Computed values

Task: estimate the GGA-PBEsol result for V_S⁰ (5-fold site) in Sn4S5 (tin sulfide) (I4/m, tetragonal) (periodic cell with 36 atoms).
Answer: average DOS within approximately ±0.4 eV of the Fermi level 0.336 states/eV per atom